Computed values

Q: What does DFT (PBEsol) give for a 2D sheet of GeSSe?
A: The electron work function is 5.7 eV.

Task: estimate the DFT (PBEsol) result for a 2D sheet of NiO (-2.4% in-plane uniaxial strain perpendicular to the shortest lattice vector).
Answer: electron work function 4.9 eV